Simulation summary

At the r²SCAN with HSE06 band edges level, Ta replacing Ge (Ta(Ge)) in tetragonal ordered Ge0.25Si0.75 (P-4m2) (ordered structure, atoms exchanged with the bulk elements) (remark: not checked against measurements) shows a formation energy with Fermi level in mid gap of 3.38 eV and a most stable charge with Fermi level in mid gap of 0.00 e.

At the BEEF-vdW on rescaled rev-vdW-DF2 geometries level, one Mo atom in Rh(110) (substitutional site, top surface layer) (remark: the same calculation in rev-vdW-DF2 missed its lab check on pure metals) shows a substitution energy (Mo taken from solid Mo, Rh returned to solid Rh) of -0.39 eV and a segregation energy (from the like site 5.2 Å deep, negative if this site is favored) of 0.58 eV.